Calculated properties

With rev-vdW-DF2, we obtain for Ru(CH3C(O)CHC(CH2)O)(acac) adsorbed on Ru(10-11) (acac: acetylacetonate) a total net Bader charge summed over the adsorbate atoms of -1.45 e, a ΔΦ_ads at an area of 1.59 nm² per adsorbate of -0.99 eV and a highest harmonic vibrational frequency of the adsorbate of 3049 cm^-1.
Calculations on SiCH2CHCH2* on Si-terminated IrSi(011) (setting with b < a < c) with rev-vdW-DF2 yield a total net Bader charge summed over the adsorbate atoms of -0.40 e, a ΔΦ_ads at an area of 1.57 nm² per adsorbate of -0.36 eV and a highest harmonic vibrational frequency of the adsorbate of 2998 cm^-1.
With r2SCAN+rVV10, we obtain for adsorbed NF2 on bare Cu(111) (coverage 1.14 × 10¹⁴ cm⁻², molecular state) a q_ads (Bader, net) of -0.68 e, a Δφ upon adsorption of 0.31 eV and a modulus of the adsorbate's Hirshfeld-projected spin magnetic moment of 0.00 μB.
Calculations on N2O on an AlN(0001) slab with NH2 on three out of four top Al atoms and NH3 on the others (coverage 1.00 × 10¹⁴ cm⁻², molecular state) with r2SCAN+rVV10 (remark: the slab has an unscreened polarization field) yield a q_ads (Bader, net) of -0.02 e and an E_vac(after adsorption) − E_vac(before adsorption) of -0.01 eV.
With rev-vdW-DF2, we obtain for cyclo[CH2CH2CH2CH2CH] adsorbed on Ni/Si-terminated NiSi(010) (axes b < a < c) a total net Bader charge summed over the adsorbate atoms of -0.63 e, a ΔΦ_ads at an area of 1.16 nm² per adsorbate of -0.43 eV and a highest harmonic vibrational frequency of the adsorbate of 2992 cm^-1.
Calculations on surface-bound CHCHC on silicon-terminated NiSi2(111) with rev-vdW-DF2 yield a total net Bader charge summed over the adsorbate atoms of -2.06 e, a ΔΦ_ads at an area of 1.15 nm² per adsorbate of -0.18 eV and a highest harmonic vibrational frequency of the adsorbate of 3057 cm^-1.
Calculations on Hf(OtBu)4 adsorbed on amorphous Si3N4 with 4.3 NH2 and 4.3 NH per nm² (coverage 0.43 × 10¹⁴ cm⁻², molecular state) with r2SCAN+rVV10 (remark: one small patch, and a learned potential made the glass; the surface is metastable, as it has a lower form) yield a q_ads (Bader, net) of -0.04 e and an E_vac(after adsorption) − E_vac(before adsorption) of 0.19 eV.
Calculations on IrO(chd) adsorbed on Ir(211) (chd: 1,3-cyclohexadiene) with rev-vdW-DF2 yield a total net Bader charge summed over the adsorbate atoms of -0.38 e, a ΔΦ_ads at an area of 1.09 nm² per adsorbate of -0.82 eV and a highest harmonic vibrational frequency of the adsorbate of 3056 cm^-1.
With r2SCAN+rVV10, we obtain for adsorbed CH4 on bare Mo(110) (coverage 0.89 × 10¹⁴ cm⁻², molecular state) a q_ads (Bader, net) of -0.04 e and a Δφ upon adsorption of -0.33 eV.
Calculations on HCOOH on hydroxylated m-HfO2 (-111) with 2.3 on-top OH, 2.3 bridging OH and 2.3 co-adsorbed H2O molecules per nm² (coverage 0.76 × 10¹⁴ cm⁻², molecular state) with r2SCAN+rVV10 (remark: at best metastable, as a reacted form is lower in r2SCAN+rVV10) yield a q_ads (Bader, net) of -0.05 e and an E_vac(after adsorption) − E_vac(before adsorption) of -0.21 eV.
Calculations on W(CH3C(CH2)(CH3)N)((CH3)3CN)(N(CH3)2)2 adsorbed on Si-terminated tetragonal WSi2(112) with rev-vdW-DF2 yield a total net Bader charge summed over the adsorbate atoms of -2.32 e, a ΔΦ_ads at an area of 1.66 nm² per adsorbate of -1.11 eV and a highest harmonic vibrational frequency of the adsorbate of 3073 cm^-1.
Calculations on N2O on clean Si(100)-p(2×2) with buckled dimers (coverage 0.85 × 10¹⁴ cm⁻², molecular state) with r2SCAN+rVV10 (remark: at best metastable, as a reacted form is lower in r2SCAN+rVV10) yield a q_ads (Bader, net) of -1.47 e and an E_vac(after adsorption) − E_vac(before adsorption) of 0.70 eV.